Calculated properties

amorphous SiBCN with 8% H (modelled as Si28B24N54C8H10), reaction B-N + HBr → B-Br + H-N of one molecule with one B-N bond, at one 1.45 Å bond picked for a low transition state, with the attacked B bonded to 3 N, and the leaving N to 1 H and 2 B at angles of 104° and 118° to the bond, before the molecule comes
functional: r2SCAN+rVV10
remark: the glass is a bond-switching model
Bader charge on B at the site of attack: 2.28 e
QTAIM charge of the leaving N atom: -2.00 e

trigonally bonded (sp²) a-BN, reaction B-N + H2S → B-SH + H-N of one molecule with one B-N bond, molecule still intact beside one typical 1.46 Å bond, original first shell of the target B: 3 N, of the leaving N: 3 B at 121° and 129° to the bond
functional: r2SCAN+rVV10
remark: the glass is a bond-switching model
Bader charge on B at the site of attack: 2.26 e
QTAIM charge of the leaving N atom: -2.26 e
AIM charge on the sulfur atom from the reactant molecule: -0.03 e
partial charge (Bader) on the transferred H: -0.01 e